{"compound": "hexagonal silver gold aluminum oxide (AgAuAl₂O₄)", "space_group": "No. 187", "method": "DFT-r2SCAN", "refractive indices for light polarised (across c)": 2.666, "refractive indices for light polarised (along c)": 2.281}